Simulation summary

- thorium oxide sulfide [P4/nmm]: r²SCAN energy of formation -3.36 eV per atom
- YAuO2(SeO4) [C2/m]: r²SCAN+rVV10 energy of formation -1.46 eV per atom
- PdCuAuZn [P4/nmm]: r²SCAN energy of formation -0.28 eV per atom
- V2W2GeC3 [P-6m2], spin-paired calculation: r²SCAN energy of formation -0.23 eV per atom